[r²SCAN+rVV10 on rescaled rev-vdW-DF2 geometries] Ti(0001) with one Ti atom 2.2 Å below the surface replaced by H, H sitting off-center within the vacancy, E_f of the vacancy included (remark: the same calculation in rev-vdW-DF2 missed its lab check on pure metals; magnetic, but relaxed without spin; a whole plane shifted sideways, so it may depend on the slab's size; metastable, as a structure with a displaced host atom lies over 1 eV lower): replacement energy of Ti by H, with ½ H2(g) as the H source and solid Ti as the Ti reservoir = 1.30 eV, E_seg (vs. equivalent site 4.5 Å deep, negative when this site is preferred) = -0.18 eV
[BEEF-vdW on rescaled rev-vdW-DF2 geometries] ScSi(010) slab with one Nb atom substituted at the Si site 0.4 Å below its Sc-terminated surface, unit-cell axes c < a < b (remark: the same calculation in rev-vdW-DF2 missed its lab check on pure metals): Nb-for-Si substitution energy vs. solid niobium and silicon = 3.23 eV, E_seg (vs. equivalent site 5.4 Å deep, negative when this site is preferred) = -0.36 eV
[r²SCAN+rVV10 on rescaled rev-vdW-DF2 geometries] one Sc atom filling a single Al vacancy 2.1 Å beneath the Al/Co-terminated (110) facet of CoAl (remark: the same calculation in rev-vdW-DF2 missed its lab check on pure metals; the slab may have a lower magnetic state): Sc-for-Al substitution energy vs. solid scandium and aluminum = 0.86 eV, E_seg (vs. equivalent site 4.1 Å deep, negative when this site is preferred) = -0.07 eV
[r²SCAN+rVV10 on rescaled rev-vdW-DF2 geometries] one Pd atom replacing one Si atom 0.4 Å under the Si-terminated (10-12) face of NbSi2 (remark: the same calculation in rev-vdW-DF2 missed its lab check on pure metals): Pd-for-Si substitution energy vs. solid palladium and silicon = 0.70 eV, E_seg (vs. equivalent site 4.1 Å deep, negative when this site is preferred) = -0.87 eV